the aqueous cleavage of the Si-O bond of Si(OSiH3)2(CH3)-OSiH3 (a cluster model of a low-k organosilicate) by two HF, 3 further explicit waters, etchant at 1 mol/L, its parts already together, direct path with no adduct | ωB97M-V/C-PCM//B3LYP-D4 (remark: this method missed its lab check; the change with temperature is unreliable) | log10 of the Eyring rate constant per bond (s⁻¹) at 80 °C and 1 M preassociated etchant: -2.2
SF6(ads) on bare cubic-phase TaN(100), distorted, coverage 0.65 per nm², reacted: split into SF2 (on Ta) and 4 × F (on Ta), 4 S-F bonds opened | r2SCAN+rVV10 (remark: this method missed its lab check; the thin slab distorts; the surface is metastable, as it has a lower form) | reactive adsorption energy relative to the gas-phase molecule (negative = exothermic): -11.34 eV
amorphous InGaZnO4 of low density (4.75 g/cm³), O atom (neighbours Ga at 1.99 Å (which has 5 O), In at 2.01 Å (4 O), Zn at 2.02 Å (4 O); 2.78 Å from the defect) at interstitial H (charge -1; as H on metal; nearest metals Zn at 1.6 Å, In at 2.5 Å, Zn at 2.7 Å, Zn at 3.0 Å and In at 3.1 Å) | HSE06 on r2SCAN geometries (remark: such values missed their lab check; a learned potential made the glass; usually not the lowest form at this charge; includes a lasting rearrangement of the glass) | ¹⁷O C_Q: -3.78 MHz | asymmetry parameter η of the electric field gradient tensor: 0.74
substitutional N on the O site in amorphous Ga-Zn-O (Ga:Zn = 1:5), threefold O site in the pristine host, with Ga at 1.80 Å and Zn at 1.89 and 1.98 Å | DD-PBE0 (remark: a learned potential made the glass; not checked against measurements, and a related check on crystals missed; one site in one model) | (+1/-1) CTL below the CBM: 1.29 eV | (+1/-1) CTL above the VBM: 2.29 eV
unsupported 5-cation-layer HfO2 (111) slab cleaved from the monoclinic P21/c phase, 2 H2O(ads) per side per cell, cell area 49 Å² | r2SCAN+rVV10 (remark: not checked against measurements) | mean Bader charge of the cations in cation layer 1, counted inward from the surface and averaged over the two faces: 2.65 e | mean Bader charge of the cations in cation layer 2, counted inward from the surface and averaged over the two faces: 2.65 e | mean Bader charge of the cations in cation layer 3, counted inward from the surface and averaged over the two faces: 2.65 e
OH-terminated amorphous SiO2 (4.1 OH nm⁻²), reaction O-H* + TiCl4 → O-TiCl3* + HCl at a full inhibitor layer of acetic acid (bound by AcOH + OH* → C2H3O2* + H2O; 3.4 per nm²), surface cell area 1.45 nm² | ωB97M-V//r2SCAN+rVV10 (remark: not checked against measurements; one patch of a glass that a learned potential made; the slab has a lower form) | energy of the transition state with respect to the separated reactants: 0.55 eV | barrier height measured from the adsorbed state: 1.42 eV | ΔE_rxn (separated reactants → adsorbed products): -0.13 eV | overall energy change of reaction from isolated reactants to isolated products: 0.02 eV
4H-SiC (P63mc), oxygen-carbon pair (O_i–C_Si), 4H polytype, charge 0, C1 symmetry, local vibrational mode: the 2nd highest of 6 | r2SCAN (remark: may lie within the host's longitudinal optical band) | fractional contribution of the defect's carbon atom to the kinetic energy of the mode: 0.50 | kinetic energy fraction of the mode localized on a C neighbor at 1.41 Å from the defect O: 0.24 | fractional contribution to the mode kinetic energy from one C neighbor 1.64 Å from the defect's C: 0.11 | fractional contribution to the mode kinetic energy from one C neighbor 1.69 Å from the defect's C: 0.03 | fractional contribution to the mode kinetic energy from one C neighbor 1.70 Å from the defect's C: 0.03 | vibration angle of the defect's C atom with respect to the c-axis: 74 °
gas-phase reaction P(SiMe3)3 → P(SiMe3)2 + SiMe3 | a collision-limit estimate on r2SCAN-D4//PBE0-D3(BJ) (remark: not checked against measurements) | log10 of the upper limit to the high-pressure-limit rate constant (s⁻¹) at 200 °C: -13.3 | log10 of the upper limit to the high-pressure-limit rate constant (s⁻¹) at 300 °C: -7.3 | log10 of the upper limit to the high-pressure-limit rate constant (s⁻¹) at 400 °C: -3.2
ZrO2 (amorphous), one H2 molecule, closest guest–host pair H···O at 1.90 Å, in one cell's bottleneck, bounded by a ring of 4 Zr plus 4 O and centred 0.64 Å from the nearest atom of the glass without the guest | r2SCAN+rVV10 (remark: a learned potential made the glass; bonds of the glass change; for the intact gas, which may also react with the glass) | hop distance over the barrier: 3.1 angstrom | largest net host-atom displacement for the hop across the barrier: 1.5 angstrom | single-jump Ea from the less stable side (coarser settings): 0.10 eV | saddle-point energy of that single hop relative to its lower-energy endpoint (lower-precision settings): 1.42 eV
Ru (Fm-3m), P on Ru's site at the coherent twin boundary on (111) | PBEsol on r2SCAN geometries (remark: not checked against measurements; the reference site may not be converged) | E_seg at the site nearest the fault plane, negative for binding: 0.060 eV | minimum segregation energy among sites near the fault, negative if attractive: -0.009 eV
MoCp(CO)2(NO) adsorbed on Mo(111) | detailed balance with unit sticking on r2SCAN+rVV10//rev-vdW-DF2 (remark: the same calculation in rev-vdW-DF2 missed its lab check on binding energies) | log10 of the thermal desorption rate constant k_des in s⁻¹ at 200 °C: -46.5 | log10 of the thermal desorption rate constant k_des in s⁻¹ at 300 °C: -34.9 | log10 of the thermal desorption rate constant k_des in s⁻¹ at 400 °C: -26.7
OH-terminated amorphous Al2O3 (7.2 OH nm⁻²), reaction Mo(CO)6 → Mo(CO)5* + CO at a full inhibitor layer of methanethiol (bound by MeSH + OH* → CH3S* + H2O; 4.5 per nm²), less one molecule per cell,, surface cell area 1.11 nm² | optB88-vdW//r2SCAN+rVV10 (remark: not checked against measurements; one patch of a glass that a learned potential made; the slab has a lower form) | overall energy change of reaction from isolated reactants to isolated products: 0.62 eV